formula; space group; system; functional; remark; defect formation energy [eV]
Nb3S4; P6_3/m; neutral C interstitial, Nb-rich limit, 28-atom supercell; LDA; doubtful: it includes the strain energy of another functional's geometry; 2.7
Ga3AlAsSb3; R3m; neutral Sb-on-As antisite, 32-atom supercell, elemental reference states; SevenNet-l3i5 (machine-learned potential); -; 0.5